| crystal | symmetry | functional | density [g/cm³] | mean distance to the nearest neighbour [Å] | lattice constant a [Å] | lattice constant c [Å] | mean distance from the Be site to its 3 nearest neighbours [Å] |
|---|---|---|---|---|---|---|---|
| KBeSb | #186 | DFT-PBEsol | 3.123 | 2.750 | 4.205 | 11.80 | 2.429 |